Calculated properties

Within OFR2, an In-for-Sn substitution in tetragonal Sn2GaMg9 (P4/mmm) (1 in 8) is found to have an average DOS within approximately ±0.4 eV of the Fermi level of 0.382 states/eV per atom.
Ga2Al2N3P (R3m) was studied in HSEsol, where its average DOS within approximately ±0.4 eV of the Fermi level equals 0.071 states/eV per atom.
A neutral F self-interstitial in cubic OsRb2F6 (Fm-3m) (36-atom cell) was studied in r2SCAN (remark: doubtful: the cells may differ in a second way, such as a distortion that only some of them made, so their differences needn't come from the stated change), where its average DOS within approximately ±0.4 eV of the Fermi level equals 0.172 states/eV per atom.
A P-for-S substitution (next to 6 Hf) in hexagonal ZrHfCS (P-6m2) (1 in 8) was studied in r2SCAN, where its average DOS within approximately ±0.4 eV of the Fermi level equals 0.195 states/eV per atom.
Within r2SCAN, a neutral Si vacancy in tetragonal Cu2SiTe4 (I-42m) (35-atom cell) is found to have an average DOS within approximately ±0.4 eV of the Fermi level of 0.647 states/eV per atom.
Within BLYP, a Zn-for-Mo substitution in hexagonal MoP (molybdenum monophosphide) (P-6m2) (1 in 27) is found to have an average DOS within approximately ±0.4 eV of the Fermi level of 0.407 states/eV per atom.
Neutral Rh on the Ir site (site 1 of 2) in hexagonal RhIr6Mo (P-6m2) (24-atom cell) was studied in HSE12s, where its average DOS within approximately ±0.4 eV of the Fermi level equals 0.820 states/eV per atom.
tetragonal Al4Ni3Co (P4/mmm) was studied in mBEEF, where its average DOS within approximately ±0.4 eV of the Fermi level equals 0.368 states/eV per atom, its spin polarization near the Fermi level equals -2.03 % and its largest single-site spin moment (m_max) equals 1.051 μ_B.
A neutral Ru-on-Mo antisite in MoRu4Al3 (I4/mmm) (32-atom cell) was studied in r2SCAN, where its average DOS within approximately ±0.4 eV of the Fermi level equals 0.537 states/eV per atom.
Within HSE06, a neutral F vacancy (4-fold site) in FeAg3F7 (Cmmm) (33-atom cell) (remark: not the ground state) is found to have an average DOS within approximately ±0.4 eV of the Fermi level of 0.095 states/eV per atom, a spin polarization near the Fermi level of 81.70 %, a total spin moment ms of the cell of 13 μ_B and a largest single-site spin moment (m_max) of 4.254 μ_B.
Within r2SCAN, a neutral Ge vacancy (next to 3 C) in monoclinic ordered Ge1.5Si2.5C3 (Cm) (42-atom cell) is found to have an average DOS within approximately ±0.4 eV of the Fermi level of 0.167 states/eV per atom.
Within WC, monoclinic Ga2Au8Sb (C2/m) (remark: doubtful: the k-mesh, or the interpolation on it, may be too coarse) is found to have an average DOS within approximately ±0.4 eV of the Fermi level of 0.312 states/eV per atom.
A Mg-for-Bi substitution (site 1 of 2) in rhombohedral Bi3Se4 (R-3m) (1 in 12) was studied in rVV10, where its average DOS within approximately ±0.4 eV of the Fermi level equals 0.390 states/eV per atom.
Within r2SCAN, orthorhombic Co5WTi6 (Immm) is found to have an average DOS within approximately ±0.4 eV of the Fermi level of 0.548 states/eV per atom, a spin polarization near the Fermi level of 53.48 % and a largest single-site spin moment (m_max) of 1.223 μ_B.
Within LDA, tetragonal Fe3MnNi4 (I4/mmm) is found to have an average DOS within approximately ±0.4 eV of the Fermi level of 1.192 states/eV per atom, a spin polarization near the Fermi level of 15.51 %, an arithmetic mean of the Voigt and Reuss shear moduli of 118.9 GPa, a Young's modulus E in the Hill approximation of 305.4 GPa, a maximum phonon frequency at Γ (simulation cell) of 330.3 cm-1 and a largest single-site spin moment (m_max) of 2.398 μ_B.
A neutral Li self-interstitial in monoclinic Bi4Ba3Li4 (C2/m) (33-atom cell) was studied in r²SCAN+SOC, where its average DOS within approximately ±0.4 eV of the Fermi level equals 0.125 states/eV per atom.